DFT results

compound  system  theory  remark  O 1s core-level binding energy (CLBE, from the surface's pre-adsorption vacuum level, aligned to one measured peak) [eV]  O 1s CLS relative to the substrate component [eV]  O 1s CLS in the initial-state approximation, relative to the substrate peak [eV]  O 1s XPS shift due to final-state effects, measured from the substrate's own peak [eV]
SiO2 (amorphous, 4.1 surface OH per nm²)  O atom (in a molecule with no bond to the surface; bonded to H and C; donating an H bond to O) of intact adsorbed HCOOH, surface coverage 0.69 nm⁻²  r2SCAN ΔSCF on r2SCAN+rVV10 geometries  its lab check passed, but had no case like this; one small patch, and a learned potential made the glass; the surface is metastable, as it has a lower form  540.07  1.86  1.33  0.53